Computed values

gas-phase dissociative electron attachment e⁻ + 4-MeC6H4NH2 → C7H7⁻ (SMILES Cc1cc[c]cc1) + NH2, parent molecule: 4-methylaniline | B2GP-PLYP-D3(BJ)//ωB97X-D3(BJ) (remark: not checked against measurements) | thermochemical threshold energy at 0 K 3.40 eV
dissociative ionization of gaseous SnH2(CF3) by electron impact to give SnH2 + CF3⁺ + 2 e⁻ | r²SCAN-D4//ωB97X-D3(BJ) (remark: not checked against measurements) | thermochemical threshold energy at 0 K 10.77 eV